At the SevenNet-l3i5 (machine-learned potential) level, a (110)-oriented surface of Nb-Ru-Al compound NbRu5Al4 in P4/mmm (slab thickness = 8.6 Å) shows a γ_surf of 2.14 J/m².
At the PET-OMat-S (machine-learned potential) level, a (001)-oriented surface of Ti-Ta-W compound TiTa6W5 in Immm (slab thickness = 6.8 Å) shows a γ_surf of 2.74 J/m².
According to HISS, a (010)-oriented surface of As1 Mg1 P1 Si1 in Cc (slab thickness = 12.4 Å) (remark: doubtful: it includes the strain energy of another functional's geometry) has a γ_surf of 0.88 J/m².
At the hybrid DFT (HSE06) level, a (100)-oriented surface of MnB (manganese boride) in Cmcm (slab thickness = 7.3 Å) (remark: doubtful: it includes the strain energy of another functional's geometry) shows a γ_surf of 2.62 J/m².